DFT results

r2SCAN+D3(BJ) run on tetragonal K2BrF (space group P4/mmm, #123) (remark: doubtful: it includes the strain energy of another functional's geometry) finished: ΔH_mix relative to KF (Fm-3m) and KBr (Fm-3m) = 190.7 meV/atom